compound & symmetry & method & bulk modulus [GPa] \\
\hline
W$_2$MoSi$_6$ & C222, #21 & MACE-MPA-0 (machine-learned potential) & 303 \\